DFT results

r2SCAN+rVV10 run on TiNiSn(100)/monoclinic Ga₂O₃(100) finished: ideal work of separation = 0.88 J m⁻², closest atomic contact across the interface = 2.30 angstrom, interface dipole potential step ΔV = 0.07 eV
r2SCAN+rVV10 run on CuTe(001)/cubic CdSe(110) (remark: this method failed a lab check: work of separation) finished: ideal work of separation = 0.21 J m⁻²
r2SCAN+rVV10 run on TiC(100)/SiSe₂(010) (remark: this method failed a lab check: work of separation) finished: ideal work of separation = 0.37 J m⁻²
r2SCAN+rVV10 run on hexagonal GaN(11-20)/BaSb₂O₆(10-12) finished: ideal work of separation = 1.51 J m⁻², closest atomic contact across the interface = 1.94 angstrom, interface dipole potential step ΔV = 0.63 eV